Calculated properties

| formula | case | functional | remark | quadrupole coupling C_Q of ¹⁷O [MHz] | field-gradient asymmetry η |
|---|---|---|---|---|---|
| amorphous InGaZnO4 | O atom (of a hydroxyl; neighbours Ga at 1.96 Å (which has 4 O), Zn at 2.16 Å (4 O), Ga at 2.17 Å (5 O); H at 0.984 Å; 0.98 Å from the defect) at interstitial H (charge -1; as a hydroxyl; nearest metals Zn at 2.3 Å, Ga at 2.3 Å, Ga at 2.5 Å, Ga at 2.6 Å and Zn at 2.9 Å) | LAK on r2SCAN geometries | such values missed their lab check; a learned potential made the glass; it may ionize in a larger cell; metals trap two of the electrons, and in HSE06 such forms are almost never as stable as charge +1; the sign means little, as η is near 1 | -4.60 | 0.78 |